Calculated properties

We ran RPBE on Ag diffusion along the Σ9 (221)[1-10] symmetric tilt grain boundary in fcc Au (remark: the same calculation in r2SCAN missed its lab check) and found that its migration barrier of the pair of substitutional Ag and a vacancy on Au sites (along [1-10]) is 0.46 eV, its migration barrier of the pair of substitutional Ag and a vacancy on Au sites (along [11-4]) is 0.55 eV and its migration barrier of the Ag interstitial or interstitialcy (along [11-4]) is 0.47 eV.